First-principles data

At the r2SCAN level, CaMg2Ga4 (space group C2/c) shows an absorption of a small sphere in water (400 to 700 nm) of 13 μm²/μm³ and an absorption of a small sphere in water (700 to 1350 nm) of 4.7 μm²/μm³. At the r2SCAN level, Sc8Ni2Rh (space group C2/m) shows an energy of formation of -0.39 eV per atom. At the HSE06 level, V₂PaThO₈ (space group I4̄) shows a calculated band gap of 2.14 eV. According to r2SCAN+rVV10, ordered Cs₀.₅K₀.₅BrF (space group I4mm) has an electrons per atom (filled shells, F 2p) of 5.8 and a band centre from the valence band top (filled shells, F 2p) of -1.75 eV. According to r2SCAN, Au₈Pt (space group I4/mmm) (remark: elastically unstable) has a density of 18.8 g/cm³. At the r2SCAN+U shifted to the HSE06 gap level, Ba4CoTi2O10 (space group Cmce) shows a refractive index at long wavelengths of 2.12, an electronic permittivity of 4.49, a refractive index at 589 nm of 2.20, a birefringence at long wavelengths of 0.071, a birefringence at 589 nm of 0.092 and a Abbe number of 17. According to r2SCAN, ZnAuAgCu (space group I4̄m2) has a shear modulus of 25.8 GPa, a Young's modulus of 72.6 GPa, a Poisson ratio of 0.41, a density of 12 g/cm³, a hydrostatic bulk modulus of 130 GPa and a universal anisotropy index of 12. At the r2SCAN + SOC level, K₃SbO₃ (space group P2₁3) shows a valence spin splitting of 2 meV and a conduction spin splitting of 23 meV. According to r2SCAN, SrRa₂F₆ (space group Immm) has a mean Bader basin volume (Ra) of 27.8 Å³, a mean Bader basin volume (Sr) of 17.3 Å³ and a mean Bader basin volume (F) of 16.6 Å³. At the r2SCAN+rVV10 level, ZnLa₄Te₃ (space group Cmmm) shows an elastic constant (C44) of 13.7 GPa, an elastic constant (C55) of 57.9 GPa and an elastic constant (C66) of 16.7 GPa. At the r2SCAN level, RhHfSi (space group Pnma) shows a nearest neighbours (Rh–Si) of 2.43 Å and a nearest neighbours (Hf–Si) of 2.77 Å. At the r2SCAN level, Dy₂EuS₄ (space group Pnma) shows a mean electron mass of 0.65 electron masses. According to HSE06, RuCoCaO₆ (space group P312) has a calculated band gap of 1.12 eV. According to r2SCAN shifted to the HSE06 gap, TlNaF₄ (space group P4/mmm) has a refractive index at 589 nm (across c) of 1.65 and a refractive index at 589 nm (along c) of 1.62. According to r2SCAN, Al₄Rh₂Zr₅ (space group Pbam) has a permittivity at 633 nm (ε1) of 0.08 and a permittivity at 633 nm (ε2) of 25. According to r2SCAN, Sn₂In₃AuS₈ (space group R3m) has a mean Bader charge (Au) of 0.24 e, a mean Bader charge (In) of 1.43 e, a mean Bader charge (Sn) of 1.37 e and a mean Bader charge (S) of -0.91 e.